First-principles data

| crystal | symmetry | case | theory | remark | result |
|---|---|---|---|---|---|
| elementary step Ti(N(CH3)2)2Cl2* + AlI2* → Ti(N(CH3)2)2Cl* + AlClI2* over the Al-terminated (110) surface of Al3Ti | - | - | rev-vdW-DF2 | this method missed its lab check; further bonds break past the saddle | activation energy relative to the separately adsorbed reactants 0.55 eV |
| layered hexagonal Al0.75Sc0.25N (layers constrained to be planar) co-doped with 8.33% Hf on the cation sublattice and 8.33% C on the anion sublattice | - | fully relaxed Al32Sc12Hf4C4N44 supercell, one special quasi-random structure | r²SCAN+rVV10 | - | average QTAIM atomic charge of Al 2.50 e; average QTAIM atomic charge of Hf 2.28 e; average QTAIM atomic charge of Sc 1.87 e; average QTAIM atomic charge of N -2.29 e; average QTAIM atomic charge of C -2.69 e |
| wurtzite GaN with B on 2.08% of the cation sites | - | stress-free, one quasi-random Ga47BN48 cell | hybrid DFT (HSE06) | not checked against measurements | lattice parameter a 3.172 angstrom; lattice constant c 5.157 angstrom |
| hexagonal SiC (4H, P6₃mc) containing 3.8×10²⁰ Al atoms/cm³ in place of 0.781% of the Si atoms | - | r2SCAN cell dimensions of the dopant-free crystal, periodic neutral dopants, h site 4-fold coordinated by C, local point group 3m, spin-orbit effects excluded | DFT (r2SCAN) | not checked against measurements; another form is close in energy, and other methods may prefer it | VBM energy of the doped crystal relative to the pristine VBM, after alignment at the host cores 0.058 eV; Bloch character retained by the valence band edge 83 %; Al character at the top of the valence band 1.4 %; ΔE_CBM (doped minus undoped, host cores aligned) 0.017 eV; retained spectral weight at the conduction band minimum (CBM) 99 %; Al contribution to the conduction band minimum 0.2 % |
| (111) intrinsic stacking fault in a random fcc Ir0.833Ru0.167 alloy | - | unsegregated | RPBE on r²SCAN geometries | the same calculation in r2SCAN missed its lab check | stacking fault energy 274 mJ/m² |
| F on O's site in amorphous Ga-Zn oxide (Ga:Zn = 1:2) | - | at an O site originally bonded to Zn at 1.95 Å, Zn at 1.97 Å, Zn at 2.00 Å, Zn at 2.02 Å | DFT (r2SCAN) | a learned potential made the glass; not checked against measurements; one site in one model | V_O filling energy per ½F2 (charge 0 vacant, +1 occupied, εF at the CBM, negative if energy is released) -4.79 eV; V_O filling energy per ½F2 (charge +2 vacant, +1 occupied, εF at the CBM, negative if energy is released) -4.75 eV |
| Si2N2O glass | - | one Ne atom, most stable site in a single supercell, center 2.74 Å from the nearest unperturbed host atom, shortest guest–host distance d(Ne–O) = 2.76 Å, static | r²SCAN+rVV10 | a learned potential made the glass | ω_harm of the guest (highest mode, fixed host) 120 cm^-1; 2nd highest harmonic frequency of the guest (host atoms fixed) 110 cm^-1; ω_harm of the guest (3rd highest mode, fixed host) 80 cm^-1 |
| the gas-phase ion-pair formation e⁻ + CHBrI2 → CHI2⁺ + Br⁻ + e⁻ | - | - | PBE0-D3(BJ)//ωB97X-D3(BJ) | not checked against measurements | 0 K thermochemical limit for the reaction 6.99 eV |
| a-HfO2 (6.7 OH/nm²) | - | Cl atom (bonded to Ta; accepting an H bond from O; one of 3 alike) of intact adsorbed TaCl5, adsorption density 0.84 nm⁻² | r²SCAN on r²SCAN+rVV10 geometries | one small patch, and a learned potential made the glass; a bond of the surface opens | ground-state Bader charge of Cl -0.62 e; Bader charge on Cl in the core-hole state, including the charge of the hole 0.06 e; adsorbate's uptake of Bader electrons in response to core ionisation (overstates the charge transfer) 0.13; range (max − min) of Cl 2p3/2 shifts over like atoms in the initial-state approximation 0.24 eV |
| two-atom system of uncharged He and O in free space | - | energetically most favorable electronic state identified | scalar-relativistic r²SCAN | - | ΔE from the lowest to the next-lowest electronic configuration found at R = 2.4 Å 0.06 eV |
| bare (100) face of TiN | - | HfCl4 adsorbed on a full inhibitor layer of trimethoxy(propyl)silane (bound by Si(nPr)(OMe)3 → SiC5H13O2* + CH3O*; 1.7 per nm²), 1.78 nm² of surface per supercell | r²SCAN+rVV10 | not checked against measurements; its electronic state is in doubt | energy of molecular adsorption, with negative values meaning bound -0.55 eV |
| OH- and H-passivated Si(100)-2×1 (one of each per dimer, OH lining one side of the row and H the other) | - | O atom (in O3Ru; bonded to Ru, and to Si of the surface; accepting an H bond from O) of reacted RuO4 (split into O2Ru (on Si) and 2 × O (on Si)), adsorption density 0.85 nm⁻² | HSE06 ΔSCF on r²SCAN+rVV10 geometries | its lab check passed, but had no case like this; other products may be lower; less sure, as electrons probably drifted into a level that the hole pulls down | oxygen 1s ionisation energy referred to the adsorbate-free surface's vacuum level after calibration against a single measured line 534.27 eV |
| gas-phase ion-pair formation e⁻ + AlEtCl2 → AlCl2⁻ + C2H5⁺ + e⁻ | - | - | PBE0-D3(BJ)//ωB97X-D3(BJ) | not checked against measurements | 0 K thermochemical limit for the reaction 9.11 eV |
| polar orthorhombic (Pca21) Hf0.5Zr0.5O2 with La on 12.5% of the cation sites, Ge on 6.25% of the cation sites and compensating vacancies on 3.12% of the O sites | - | stress-free, one quasi-random Hf13Zr13La4Ge2O62 cell | DFT (PBEsol) | not checked against measurements | VRH bulk modulus 178 GPa; VRH shear modulus 71 GPa |
| a-TiO2 (4.1 OH/nm²) | - | reaction O-H* + HfCl4 → O-HfCl3* + HCl at a full inhibitor layer of butylphosphonic acid (bound by BuPO3H2 + OH* → PC4H10O3* + H2O; 3.4 per nm²), less one molecule per cell,, 1.46 nm² of surface per supercell | r²SCAN+rVV10 | not checked against measurements; one patch of a glass that a learned potential made; the reference layer relaxed to a lower form | net reaction energy with reactants and products at infinite separation 1.23 eV |
| amorphous oxide with a metal composition of In:Ga:Zn = 2:2:1 | - | O atom (bonded to 2 Ga and 2 Zn; to 2 Ga and 1 Zn without the defect; 2.36 Å from the defect) at interstitial H (charge +1; as a hydroxyl; nearest metals Zn at 2.4 Å, In at 2.4 Å, Zn at 2.6 Å, Ga at 2.7 Å and Zn at 2.9 Å) | DFT (r2SCAN) | not checked against measurements; a learned potential made the glass; without the cell's charged background, about 0.2 eV higher per unit of positive charge; with the core hole its sign may differ | initial-state O 1s core-level shift (CLS) from the mean O binding energy in the defect-free film 0.58 eV; initial-state oxygen 1s core-electron binding energy minus that of the same atom without the defect 0.40 eV |
| low-density non-crystalline InGaZnO4 (mass density 4.75 g/cm³) | - | O atom (bonded to 1 In, 1 Ga and 1 Zn at 1.83 to 2.10 Å), pristine, quenched model 2 | DFT (r2SCAN) | such values missed their lab check; a learned potential made the glass | ¹⁷O quadrupole coupling constant (C_Q) 3.22 MHz; EFG asymmetry parameter η 0.75 |
| HfZrO4 | Pc | C on O's site next to Si on Hf's site, polar orthorhombic phase, Hf and Zr in alternate (001) planes, charge +4, at a 4-fold site of O, C1 symmetry | HSE06 at r²SCAN's lattice | - | interatomic distance d_C–O from the defect C, averaged over 2 adjacent O atoms 1.272 angstrom; interatomic distance d_Si–O from the defect Si, averaged over 2 adjacent O atoms 1.663 angstrom |
| the aqueous oxidation of the Ge-Si bond of GeH2(SiH3)-SiH3 (a cluster model of SiGe) by H2O2 with HCl | - | 3 further explicit waters, etchant at 1 mol/L, its parts already together, one-step oxidation | PBE0-D3(BJ)/SMD//B3LYP-D4 | this method missed its lab check; ωB97M-V's barriers for Ge and SiGe are far above those from measured etch rates | ΔG‡ at 25 °C (maximum rise in G from the reactants or any prior minimum) 123.4 kJ mol⁻¹; log10 of the pseudo-first-order Eyring rate constant per bond in s⁻¹ at 25 °C and 1 mol/L preassociated etchant -8.8 |
| HfO2/nitrided SiO2 on Si(001) | - | model's 9 O atoms bonded to two Hf and one Si in the amorphous HfO2 in a stack | PBEsol on HSE06 geometries | atoms' shifts narrowly missed their lab check; one small model of the interface; includes this model's interface dipole | average initial-state O 1s XPS shift from the mean binding energy inside the amorphous SiO2 on the top side of the channel 0.39 eV; minimum initial-state O 1s core-level shift relative to the mean binding energy inside the amorphous SiO2 on the top surface of the channel 0.05 eV; O 1s initial-state CLS, maximum (ref. mean line inside a-SiO2 on top channel face) 1.12 eV |
| the gas-phase ion-pair formation e⁻ + AlH2F → AlH2⁺ + F⁻ + e⁻ | - | - | r²SCAN-D4//ωB97X-D3(BJ) | not checked against measurements | 0 K thermochemical limit for the reaction 10.65 eV |
| the gas-phase reaction Si(CH3)3(OCH3) + Si(OH)(NH2)3 → Si(CH3)3(OSi(NH2)3) + CH3OH | - | second reactant: a molecular model of a silanol on nitride; surface modeled: silicon nitride | transition-state theory with Eckart tunneling on r²SCAN-D4//ωB97X-D3(BJ) | not checked against measurements | log₁₀ of the second-order rate constant (cm³ molecule⁻¹ s⁻¹) in the infinite-pressure limit at 100 °C -31.2; log₁₀ of the second-order rate constant (cm³ molecule⁻¹ s⁻¹) in the infinite-pressure limit at 200 °C -28.2; log₁₀ of the second-order rate constant (cm³ molecule⁻¹ s⁻¹) in the infinite-pressure limit at 300 °C -26.2; log₁₀ of the second-order rate constant (cm³ molecule⁻¹ s⁻¹) in the infinite-pressure limit at 400 °C -24.8 |
| loss of H⁺ from the C9H8NO⁺ cation to give neutral C9H7NO in water | - | ligand, in any protonation state: 8-hydroxyquinolinate | ωB97M-V/SMD//B3LYP-D4 with no outer waters and a literature proton hydration energy | this method missed its lab check; the method's mean absolute error on like measurements is 3.0 log units | dissociation constant (pKa, 25 °C) 1.4; standard Gibbs free energy change for the reaction at 25 °C 8.1 kJ mol⁻¹ |
| Hf(OMe)4 adsorbed on Si0.5Ge0.5(100)-(2×1), with one H on each dimer atom | - | adsorbed without dissociation, 0.82/nm² | ωB97M-V//r²SCAN+rVV10 | not checked against measurements; one random arrangement of the alloy; counts from the monomer, though the vapour can be largely dimers; at best metastable, as a reacted form is lower in r2SCAN+rVV10 | ΔE_ads (negative means binding) -0.64 eV |
| the reaction SiHOCH3* → CH3O* + SiH* on Si-terminated HfSi(210) (axes b < c < a) | - | - | optB88-vdW//rev-vdW-DF2 | not checked against measurements | reaction energy with each species adsorbed separately 0.09 eV |
| two-atom system of uncharged Be and Al in free space | - | energetically most favorable electronic state identified | scalar-relativistic r²SCAN | - | ΔE from the lowest to the next-lowest electronic configuration found at R = 0.6 Å 0.77 eV; ΔE from the lowest to the next-lowest electronic configuration found at R = 0.7 Å 0.29 eV; ΔE from the lowest to the next-lowest electronic configuration found at R = 0.8 Å 0.06 eV; ΔE from the lowest to the next-lowest electronic configuration found at R = 0.9 Å 0.04 eV; ΔE from the lowest to the next-lowest electronic configuration found at R = 1 Å 0.17 eV; ΔE from the lowest to the next-lowest electronic configuration found at R = 1.1 Å 0.40 eV |
| SiH3(NiPr2)/fluorinated α-Al2O3(0001) (15.3 bridging F nm⁻²) | - | adsorbed without dissociation, 0.73/nm² | r²SCAN+rVV10 | - | energy cost of deforming the surface to its adsorbed geometry 0.00 eV; deformation energy of the adsorbate 0.01 eV; interaction energy of the deformed adsorbate and surface -0.46 eV; non-local van der Waals contribution to the adsorption energy -0.37 eV |
| tetragonal (P42/nmc) ZrO2 with Fe on 6.25% of the cation sites and compensating vacancies on 1.56% of the O sites | - | stress-free, one quasi-random Zr30Fe2O63 cell | DFT (PBEsol) | not checked against measurements; the cell is held, and may deform if free | one third of the trace of the optical dielectric tensor 5.70 |
| Hf-substituted beta-Ga2O3 (C2/m, Ga-site fraction 2.5%, dopant concentration 9.5×10²⁰ cm⁻³) | - | neutral dopants periodically arranged on sites with 6-fold oxygen coordination, undoped lattice constants from r2SCAN, SOC omitted | DFT (r2SCAN) | the same calculation in HSE06 missed its lab check | calculated dopant-induced band-gap change ΔEg between host-derived band edges 0.068 eV |
| the gas-phase reaction TiCl3(OtBu) → TiCl3(OH) + Me2C=CH2 | - | - | ωB97M-V//PBE0-D3(BJ) | not checked against measurements | ΔH^‡(298 K), single step 156.1 kJ mol⁻¹; Gibbs free energy of activation at 298 K and 1 bar (one step) 153 kJ mol⁻¹; Gibbs free energy of activation at 500 K and 1 bar (one step) 151 kJ mol⁻¹; Gibbs free energy of activation at 700 K and 1 bar (one step) 150 kJ mol⁻¹ |
| CH2 on an amorphous SiO2 film surface with [OH] = 4.1 nm⁻² | - | adsorbed without dissociation, 0.69/nm² | RPBE-D3//r²SCAN+rVV10 | the same calculation in r2SCAN+rVV10 missed its lab check; one small patch, and a learned potential made the glass; the surface is metastable, as it has a lower form; at best metastable, as a reacted form is lower in r2SCAN+rVV10 | ΔE_ads (negative means binding) -0.17 eV |
| zinc telluride | F-43m, cubic | ISF lying in the (111) plane, electron concentration 2×10²⁰ cm⁻³ | DFT (r2SCAN) | - | normal displacement across the fault (positive for expansion) 0.021 angstrom |